Simulation summary

B2GP-PLYP-D3(BJ)//ωB97X-D3(BJ) run on the gas-phase dissociative ionization e⁻ + MoF5(SH) → MoF4(SH)⁺ + F + 2 e⁻ (remark: not checked against measurements) finished: minimum energy thermochemically required for the reaction at 0 K = 12.66 eV
r2SCAN-D4/SMD//B3LYP-D4 run on rupture of the silicon–carbon bond of the low-k organosilicate model compound Si(OSiH3)3-CH3 by the HF2⁻ anion in an aqueous medium, associative pathway, 3 additional explicit waters, etchant concentration 1 mol/L (remark: this method missed its lab check) finished: Gibbs free energy barrier at 25 °C (largest rise from the reactants or any preceding minimum) = 146.6 kJ/mol, log10 of the per-bond transition state theory rate in s⁻¹ at 25 °C in 1 M etchant = -12.9
DFT (r2SCAN) run on interstitial O2 in an amorphous In–Ga–Zn oxide with atomic ratio In:Ga:Zn = 1:2:1, referenced to O2 gas with the Fermi level at the bottom of the conduction band, in the configuration beside a void that for defect charge 0 is triplet O2, one oxygen atom bonded to no metal and the other to zinc at 2.32 Å (remark: a learned potential made the glass; not checked against measurements, and a related check on crystals missed; without dispersion; one site in one model) finished: defect formation energy, q = 0 = 1.16 eV, defect formation energy, q = -1 = 0.47 eV, defect formation energy, q = -2 = 0.08 eV
HSE06 on r2SCAN geometries run on a-InGaZnO4 at a low density of 4.75 g/cm³, O atom (bonded to 2 In and 1 Ga; 2.79 Å from the defect) at an O vacancy (charge +2; the missing O was bonded to 1 In, 1 Ga and 1 Zn; nearest metals Ga at 2.1 Å, In at 2.5 Å, Zn at 2.5 Å, In at 3.3 Å and Ga at 3.4 Å) (remark: such values missed their lab check; a learned potential made the glass) finished: oxygen-17 quadrupolar coupling C_Q = 5.67 MHz
r2SCAN ΔSCF on r2SCAN+rVV10 geometries run on clean (-111) face of ZrO2 in the monoclinic phase, surface Zr atom (bonded to 6 O, and to O of the adsorbate; 1.1 Å below the adsorbate-free surface's top heavy atom; one of 2 alike) beside the adsorbed product of the step MoO2Cl2 → MoO2Cl* + Cl*, adsorbate coverage of 0.75 per nm² (remark: its lab check passed, but had no case like this; the product may have lower forms; less sure for a transition metal in a compound) finished: Zr 3d5/2 binding energy shift relative to the substrate peak = -0.09 eV, Zr 3d5/2 XPS shift due to initial-state effects, measured from the substrate's own peak = -0.16 eV, final-state relaxation term in BE(Zr 3d5/2) − BE(substrate Zr 3d5/2) = 0.07 eV
harmonic free energies on rev-vdW-DF2 run on Si-terminated (210) surface of HfSi (indexed with b < c < a) with a layer of adsorbed I atoms, 1.07 nm² of surface per periodic cell (remark: not checked against measurements; rough, and ignores reactions) finished: equilibrium adlayer density at 200 °C in 10 Pa I2 = 6.5 per nm², equilibrium adlayer density at 300 °C in 10 Pa I2 = 6.5 per nm², equilibrium adlayer density at 400 °C in 10 Pa I2 = 6.5 per nm²
DFT-PBEsol run on bixbyite In2O3 in Ia-3, Cl on O's site, charge +1 finished: distance between Cl and its 4th closest In neighbour = 2.64 Å, bond-stretching force constant k between Cl and its 4th closest In atom = 2.6 eV/Å²
optB88-vdW//rev-vdW-DF2 run on NH2NH adsorbed on Ru(0001) precovered with 9.8 F per nm², 1.02 nm² cell (remark: the same calculation in rev-vdW-DF2 missed its lab check on clean surfaces) finished: formation energy referenced to gas-phase NH3 and H2 = -0.54 eV, change in adsorption energy relative to the clean surface (positive = weaker binding) = -0.62 eV
r2SCAN-D4//ωB97X-D3(BJ) run on the gas-phase dissociation SiMe3(iPr) → SiMe2(iPr) + CH3 (remark: not checked against measurements) finished: bond dissociation energy D_0 = 3.62 eV
RPA+rSE@PBEsol//r2SCAN+rVV10 run on SiH2Cl2 adsorbate on the (101) surface of α-cristobalite SiO2 bearing 2.4 Me3SiO– and 2.4 OH groups per nm², undissociated, 0.61 molecules/nm² (remark: not checked against measurements; distant slab atoms move, so it may depend on the cell's size; one of several forms of this termination) finished: binding energy to the surface (negative if bound) = -0.46 eV
DFT (r2SCAN) run on Si at the Σ11 (113)[1-10] symmetric tilt grain boundary of fcc Al, most favorable interstitial site, 1 solute per 0.93 nm² of boundary (remark: this method missed its lab check) finished: segregation energy ΔE_seg from a bulk Al substitutional site (negative if bound) = 0.99 eV
r2SCAN+rVV10 run on InF3(01-12), reaction In(C2H5)2* + F* → In vacancy + InF(C2H5)2(g) at a top In atom (originally bonded to 6 F), simulation cell with a 1.17 nm² cross-section parallel to the surface (remark: not checked against measurements; a state may be metastable) finished: ΔE_des of the etch product = 2.77 eV
transition-state theory on rev-vdW-DF2//r2SCAN+rVV10 run on clean (110) surface of tungsten, HfI4 adsorbed on a full inhibitor layer of bis(dimethylamino)dimethylsilane (bound by SiMe2(NMe2)2 → SiC4H12N* + C2H6N*; 1.3 per nm²), less one molecule per cell,, 1.48 nm² periodic slab, gas held at 10 Pa (remark: not checked against measurements; with estimated vibrations) finished: log10 θeq of the intact molecule at 250 °C, neglecting reactions = 0.0
CCSD(T)//ωB97X-D3(BJ) run on gas-phase dissociative electron attachment e⁻ + InHEt2 → InEt2⁻ + H (remark: not checked against measurements) finished: minimum energy thermochemically required for the reaction at 0 K = 1.64 eV
ωB97M-V//ωB97X-D3(BJ) run on gaseous VCl4, name: vanadium tetrachloride (remark: not checked against measurements) finished: vertical EA = 3.73 eV
hybrid DFT (HSE06) run on extra Mo atom at an in-layer interstitial site of free-standing ML 2H-MoS2 at 2% compressive biaxial strain (remark: the same atoms are lower as another defect; not checked against measurements) finished: formation energy of the neutral defect relative to bulk bcc Mo = 5.17 eV, formation energy in charge state 0 with the chemical potentials at the Mo-rich limit = 5.17 eV, formation energy in charge state 0 with the chemical potentials at the S-rich limit = 8.05 eV